DFT results

Q: What does DFT (LDA) give for PS4Zn2 (I-42m) (remark: doubtful: it includes the strain energy of another functional's geometry)?
A: The heat of formation is -0.44 eV atom⁻¹.